Calculated properties

Crystal & Case & Functional & Remark & log10(net TOF / s⁻¹) at 150 °C, without competing reactions & log10(net TOF / s⁻¹) at 250 °C, without competing reactions & log10(net TOF / s⁻¹) at 350 °C, without competing reactions \\
\hline
amorphous HfO2 with 6.7 F per nm² & reaction Ru(tmm)(CO)3 → Ru(tmm)(CO)2* + CO (Ru(tmm)(CO)3 = tricarbonyl(trimethylenemethane)ruthenium) at a full inhibitor layer of aniline (bound by aniline → aniline*; 3.3 per nm²), less one molecule per cell,, 1.19 nm² cell, gas at 10 Pa & transition-state theory on rev-vdW-DF2//r2SCAN+rVV10 & not checked against measurements; one patch of a glass that a learned potential made; the slab has a lower form; with estimated vibrations & -17.5 & -14.4 & -12.2 \\
a-SiO$_2$ (4.1 OH/nm²) & reaction O-[C10H23Si]* + HfCp(NMe2)3 → O-Hf(C5H5)(NMe2)2* + [C10H23Si]NMe2 (HfCp(NMe2)3 = (cyclopentadienyl)tris(dimethylamido)hafnium) at a full inhibitor layer of (dimethylamino)dimethyl(octyl)silane (bound by SiMe2(nOct)(NMe2) + H* → SiC10H23* + C2H7N; 2.8 per nm²), less one molecule per cell,, 1.45 nm² supercell, gas pressure 10 Pa & transition-state theory on HSE06-D3(BJ)//r2SCAN+rVV10 & not checked against measurements; one patch of a glass that a learned potential made; the reference layer relaxed to a lower form; the slab has a lower form; with estimated vibrations & -32.8 & -27.7 & -24.2 \\